{"compound": "O vacancy with added H near the interface of SiO2 on the polar faces of GaN", "system": "a-SiO2/GaN(0001) Ga-face, interface 1, 0.7 Å into the a-SiO2", "method": "r2SCAN meta-GGA", "remark": "one site in one model; not checked against measurements", "binding energy (positive if bound) relative to interstitial H 3.9 Å into the amorphous SiO2 (Fermi level at mid-gap of GaN) [eV]": 0.08}